Simulation summary

monoclinic AlGa3NAs3 (space group Cm); DFT (PBEsol) (remark: doubtful: it includes the strain energy of another functional's geometry); mixing enthalpy with respect to I-42m Ga4NAs3 and I-42m Al4NAs3 -1.485 meV/atom
monoclinic Al3GaNAs3 (space group Cm); DFT (PBEsol) (remark: doubtful: it includes the strain energy of another functional's geometry); mixing enthalpy with respect to I-42m Ga4NAs3 and I-42m Al4NAs3 -2.466 meV/atom